DFT results

formula & space group & case & theory & remark & result \\
\hline
H-terminated Si0.5Ge0.5(100)-(2×1) (one H per dimer atom) & - & band of the Mo-Si stretch of Si bonded to two Ge, Mo and Si (mixed with the motion of the slab's own bonds; one mode per cell) at the reacting site after the step Si-H* + MoO2Cl2 → Si-MoO2Cl* + HCl, 1.2 nm² cell & r2SCAN+rVV10 & one random arrangement of the alloy; the product may have lower forms; less sure, as it couples to atoms that were held & relative weight of the specified vibration in the band 57 % \\
SiO2(101) (α-cristobalite, single SiOH: 4.9 nm⁻²) & - & surface O atom (bonded to Si, and to N of the adsorbate; 0.1 Å above the adsorbate-free surface's top heavy atom) beside reacted atomic N (turned into NH (with H from the slab, on O)), coverage 0.61 per nm² & r2SCAN ΔSCF on r2SCAN+rVV10 geometries & its lab check passed, but had no case like this; other products may be lower & binding energy E_b of the oxygen 1s level with respect to the vacuum level of the surface without adsorbates (calibrated to one measured line) 539.63 eV; O 1s binding energy shift relative to the substrate peak 1.66 eV; initial-state part of BE(O 1s) − BE(substrate O 1s) 1.60 eV; relaxation contribution to the O 1s chemical shift with respect to the substrate peak 0.06 eV \\
hydroxylated anatase TiO2(001), with 4.7 terminal OH per nm² & - & N atom (in C11H24N3Zr; bonded to H, 2 C and Zr) of reacted ZrCp(NMe2)3 (turned into C11H24N3Zr (with H from the slab, on O)), coverage 0.78 per nm² & r2SCAN ΔSCF on r2SCAN+rVV10 geometries & its lab check passed, but had no case like this; the real surface's full reconstruction is left out; other products may be lower & binding energy E_b of the nitrogen 1s level with respect to the vacuum level of the surface without adsorbates (calibrated to one measured line) 405.09 eV \\
hydrogenated silicon-rich silicon nitride (SRN, a-SiN:H, H atomic fraction 13%) represented by Si52N56H16 & - & one Ar atom, at one cell's lowest site, centred 2.57 Å from the nearest atom of the undisturbed glass, closest contact Ar to H 2.66 Å & r2SCAN on r2SCAN+rVV10 geometries & not checked against measurements; the glass is a bond-switching model & E(host + dissolved gas) − E(host) − E(free gas) 0.06 eV \\
β-ZrF4 (100) surface & - & ligand transfer F* + SiCl3(CH3) → Cl* + SiFCl2(CH3), which hands Cl to a top Zr atom (originally bonded to 6 F), 1.54 nm² cell & RPBE//r2SCAN+rVV10 & not checked against measurements & binding energy of the reactant on the surface before reaction (negative if bound) 0.56 eV; E_rxn, isolated reactants to isolated products -0.07 eV; ΔE from separated reactants to adsorbed products, prior to desorption 0.70 eV; E_des of the gaseous product -0.77 eV \\
rhombohedral BaTiO3 & R3m & barium-site carbon & DD-RSH-CAM & not converged with the cell's size & (+/0) thermodynamic transition level below the conduction band edge 0.30 eV \\
a 2-atom Sn cluster on bare Si(100), with buckled dimers (p(2×2)) & - & lowest form found, unreacted with the surface & rev-vdW-DF2 & the same calculation in r2SCAN+rVV10 missed its lab check; may include a change of the surface itself & E_b/n relative to isolated adatoms (positive = attractive) 0.21 eV; detachment energy of one atom to an isolated adatom 0.43 eV \\
the reaction Ti(CH3)2Cp2* + H* → Ti(CH3)2(Cp)* + CpH* on Si/Ti-terminated C54-TiSi2(131) (axes a < b < c) & - & - & r2SCAN+rVV10//rev-vdW-DF2 & this method puts whole depositions too far uphill & ΔE_r (each adsorbed species calculated separately) -1.38 eV \\
α-Al2O3 & - & interstitial tantalum atom, charge +2, spin 1/2, about Ci symmetry & DD-PBE0 on HSE06 geometries & this charge is never the stable one & total spin-up minus spin-down population of the Al atoms 0.04 electrons; total spin-up minus spin-down population of the O atoms 0.27 electrons; total spin-up minus spin-down population of the Ta atoms 0.69 electrons \\
wurtzite AlN & P63mc & Mn on Al's site, charge 0, spin 2, about C3v symmetry, nucleus: Mn with 4 N at 1.91 to 1.99 Å, part of the defect and with the most spin & DFT-HSE06 & not checked against measurements & ⁵⁵Mn quadrupole coupling constant C_Q 120 MHz; EFG asymmetry parameter η 0.00 \\
(110) surface of molybdenum with a 2×1 superstructure of oxygen in threefold hollows at half-monolayer coverage & - & F atom (bonded to 2 Mo of the surface) of reacted ClF3 (split into Cl (on Mo) and 3 × F (on Mo)), coverage 0.89 per nm² & RPBE ΔSCF on r2SCAN+rVV10 geometries & not checked against measurements; other products may be lower & ΔE_B(F 1s) + Φ(adsorbate-free surface), relative to the average over 3 F bonded to Cl in gaseous ClF3 -3.99 eV \\
dissociation of adsorbed AlH(CH3)2 into adsorbed Al(CH3)2 and H on the F-covered, Al-terminated Al3Ti(110) surface (15.0 F nm⁻²) & - & 1.4 nm² cell & RPBE//rev-vdW-DF2 & this method puts whole depositions too far uphill; the surface itself rearranges; an adsorbed state may be short-lived; the layer has a lower arrangement that the search missed; may include a further rebuilding of the surface & ΔE_r (each adsorbed species calculated separately) -1.59 eV \\
reaction Co(CH2CHCH2)(CO)3(g) + 3/2 HCHO(g) → Co(s) + 3/2 C2H2(g) + 9/2 CO(g) + 5/2 H2(g) & - & - & optB88-vdW//rev-vdW-DF2 & this method missed its lab check, putting depositions too far uphill & reaction energy without zero-point or thermal corrections 6.36 eV; ΔG_rxn (200 °C, each gas at 1 bar) 1.66 eV; ΔG_rxn (300 °C, each gas at 1 bar) 0.84 eV; ΔG_rxn (400 °C, each gas at 1 bar) 0.01 eV \\
Cd-Se hydrolysis step in acidic wet etching of CdSe (modeled by the Cd(OH)(H2O)2-SeH cluster) with aqueous H3O⁺ & - & 3 further explicit waters, etchant at 1 mol/L, hydrolysis & PBE0-D3(BJ)/SMD//B3LYP-D4 & this method missed its lab check; a structure keeps a stray imaginary mode; includes the metal's uptake of water; the metal may hold too few waters & Gibbs energy of the transition state relative to the separated reactants (2 Cd-O bonds form and Cd-Se breaks, 25 °C) 6.6 kJ/mol \\
TiF4 adsorbed on Al-terminated γ-TiAl(110) precovered with 8.8 CH3 per nm² & - & 1.37 nm² cell & optB88-vdW//rev-vdW-DF2 & the same calculation in rev-vdW-DF2 missed its lab check on clean surfaces; the surface itself rearranges; the layer rearranges into a higher form than its reference, and a lower one may exist; the layer has a lower arrangement that the search missed; the search may have missed a lower arrangement of the layer; may include a further rebuilding of the surface; the layer is metastable & surface binding energy of the adsorbate, E_b (negative if bound) -1.84 eV; adsorption energy difference from the bare surface (positive if weaker) 0.81 eV \\
β-Ga2O3 & C2/m & gallium-site gold, octahedral Ga site, neutral, 1e20 defects/cm³, 300 K, relaxation-time approximation & PBEsol (partly with r2SCAN force constants) + T-matrix and Boltzmann transport & the same calculation in r2SCAN missed its lab check & phonon frequency at 50% cumulative lattice thermal conductivity 2.0 THz; phonon MFP Λ at κ_cum/κ_L = 50% 67 nm \\